Computed values

monoclinic TaSb2(001)/monoclinic PbTi3O7(100) interface by r2SCAN+rVV10 → shortest interatomic distance across the interface 1.93 Å, interface dipole potential step ΔV 0.90 eV
HfSi2/Si(111) contact, with F segregated at the interface by r2SCAN with HSE06 band edges (remark: this method failed its lab check) → n-type SBH 0.51 eV, p-type SBH 0.61 eV